crystal; space group; theory; formation energy [eV atom⁻¹]; experimental value
calcium bismuthide (Ca3Bi2); Cmc2_1, No. 36; r2SCAN+rVV10; -1.00; Ca3Bi2 (phase not stated): formation enthalpy -528 kJ/mol
CoMoCl5; C222_1, No. 20; r2SCAN+U+rVV10; -1.09; -
AuAlTe2; Ibam, No. 72; r2SCAN+rVV10; -0.34; -
CuZnBS3; C2221; HSEsol; -0.64; -
scandium oxychloride (ScOCl); Pmmn, No. 59; optB86b-vdW; -3.18; formation enthalpy -957.3 kJ/mol (298 K)
Zr2FeAl3; R-3m; r2SCAN; -0.50; -
SrIn4; C2/m, No. 12; r2SCAN; -0.29; -
LiBaP7; Ama2, No. 40; r2SCAN; -0.52; -
SrCaGe; Pnma, No. 62; PBE; -0.62; -
Al2Ti2O7; C2/m, No. 12; r2SCAN; -3.29; -
SrIrPtSnSi; P4/nmm, No. 129; r2SCAN; -0.90; -
YRh3C; Pm-3m, No. 221; r2SCAN; -0.55; -